{"formula": "Na–Ag pair (neutral atoms, isolated)", "case": "lowest electronic state found, relative to the separate atoms", "xc": "scalar-relativistic CCSD(T)", "remark": "not checked against measurements", "interaction energy (0.2 Å apart) [eV]": 9487.9, "interaction energy (0.25 Å apart) [eV]": 5827.1, "interaction energy (0.3 Å apart) [eV]": 3819.1, "interaction energy (0.35 Å apart) [eV]": 2650.9, "interaction energy (0.4 Å apart) [eV]": 1908.7, "interaction energy (0.45 Å apart) [eV]": 1383.1}
{"formula": "tungsten disilicide (WSi2)", "case": "step along [1-10] on the (110) surface, C11b structure, unreconstructed, one layer high, from the vicinal (3 3 -2) surface with terraces 11.7 Å wide, second lowest-energy edge termination in PBEsol at midway chemical potentials, whose least coordinated atom is Si with 5 neighbours, stoichiometric", "xc": "LDA on rescaled PBEsol geometries", "remark": "such dipoles came out smaller than the few measured ones", "step dipole moment per period (positive if it lowers the work function) [D]": -0.219}
{"formula": "bare TiN(100)", "case": "reaction OctSH → C8H17S* + H* (by S-H scission, on the surface's metal atoms; OctSH = 1-octanethiol), 1.78 nm² cell, gas at 10 Pa", "xc": "transition-state theory on r²SCAN+rVV10", "remark": "this method missed its lab check on sticking probabilities; a structure isn't fully relaxed; assumes that the H is carried off; crowded by its periodic images", "log10 of the net rate per site in s⁻¹, ignoring competing reactions (150 °C)": 4.3, "log10 of the net rate per site in s⁻¹, ignoring competing reactions (250 °C)": 4.3, "log10 of the net rate per site in s⁻¹, ignoring competing reactions (350 °C)": 4.2, "log10 of the net rate per site in s⁻¹, ignoring competing reactions (450 °C)": 4.0}
{"formula": "amorphous Ga-Zn oxide (Ga:Zn = 5:1)", "case": "Ga atom (bonded to 5 O; 3.12 Å from the defect) at an O vacancy (charge 0; the missing O was bonded to 3 Ga; nearest metals Ga at 1.5 Å, Ga at 1.9 Å, Ga at 2.5 Å, Ga at 3.1 Å and Ga at 3.5 Å)", "xc": "r²SCAN", "remark": "such values missed their lab check; a learned potential made the glass", "quadrupole coupling C_Q of ⁷¹Ga [MHz]": -21.3, "field-gradient asymmetry η": 0.49}
{"formula": "SiH2(NHtBu)2 adsorbed on amorphous HfO2 with 6.7 OH per nm²", "case": "coverage 0.42 per nm², intact", "xc": "r²SCAN+rVV10", "remark": "one small patch, and a learned potential made the glass", "deformation energy of the surface [eV]": 0.65, "deformation energy of the adsorbate [eV]": 0.25, "interaction energy of the deformed adsorbate and surface [eV]": -2.25, "nonlocal dispersion term of the adsorption energy [eV]": -0.83}
{"formula": "transition state of the gas-phase reaction Ru(C2H5)Cp(CO)2 + cyclo[CH2SiH2CH2SiH2] → Ru(CH2SiH2CH2SiH2CH2CH3)Cp(CO)2", "case": "singlet path, step 1 of 2; second reactant: a molecular model of a carbosilane ring of two Si; surface modeled: a low-k organosilicate", "xc": "ωB97X-D3(BJ)", "Ru-C distance (bond that the reaction breaks) [Å]": 2.15, "Ru-C Mayer bond order (bond that the reaction breaks)": 0.86, "Si-C distance (bond that the reaction breaks) [Å]": 2.03, "Si-C Mayer bond order (bond that the reaction breaks)": 0.76, "Ru-C distance (bond that the reaction forms) [Å]": 2.34, "Ru-C Mayer bond order (bond that the reaction forms)": 0.39}
{"formula": "gas-phase dissociative electron attachment e⁻ + Si(nBu)Cl3 → SiCl3⁻ + nBu", "xc": "ωB97M-V//ωB97X-D3(BJ)", "remark": "not checked against measurements", "thermochemical threshold energy at 0 K [eV]": 0.95}
{"formula": "WFCl⁻ + F dissociation channel of electron attachment to an isolated WF2Cl molecule", "xc": "r²SCAN-D4//ωB97X-D3(BJ)", "remark": "not checked against measurements; a ground state's spin is unsure", "thermochemical threshold energy at 0 K [eV]": 4.35}
{"formula": "HfCl4 on GaAs(110) where each outermost Ga holds one OH and each outermost As holds one H", "case": "coverage 0.74 per nm², reacted: split into HfCl3 (on O) and Cl (on Ga), 1 Hf-Cl bond opened", "xc": "r²SCAN+rVV10", "remark": "not checked against measurements; the surface is metastable, as it has a lower form; other products may be lower", "reactive adsorption energy from the gas (negative if exothermic) [eV]": -2.14}
{"formula": "Sr–Ag pair (neutral atoms, isolated)", "case": "lowest electronic state found, relative to the separate atoms", "xc": "scalar-relativistic MP2", "remark": "not checked against measurements", "interaction energy (1 Å apart) [eV]": 201.8, "interaction energy (1.1 Å apart) [eV]": 127.7, "interaction energy (1.2 Å apart) [eV]": 82.50, "interaction energy (1.3 Å apart) [eV]": 54.03, "interaction energy (1.4 Å apart) [eV]": 35.68, "interaction energy (1.5 Å apart) [eV]": 23.55}
{"formula": "the reaction Mo(Cp)* + H* → Mo* + CpH* on Mo(111)", "xc": "harmonic transition-state theory on optB88-vdW//rev-vdW-DF2", "remark": "the same calculation in rev-vdW-DF2 missed its lab check on barriers; only an estimate, as no saddle converged", "log10 of the forward rate constant in s⁻¹ (200 °C, per site at unit coverages)": -10.2, "log10 of the forward rate constant in s⁻¹ (300 °C, per site at unit coverages)": -6.3, "log10 of the forward rate constant in s⁻¹ (400 °C, per site at unit coverages)": -3.5, "log10 of the backward rate constant in s⁻¹ (300 °C, per site at unit coverages)": 5.3}
{"formula": "H⁻ formation from gaseous ReH3 by electron-induced ion-pair dissociation, leaving ReH2⁺", "xc": "ωB97M-V//ωB97X-D3(BJ)", "remark": "not checked against measurements; a ground state's spin is unsure", "thermochemical threshold energy at 0 K [eV]": 9.46}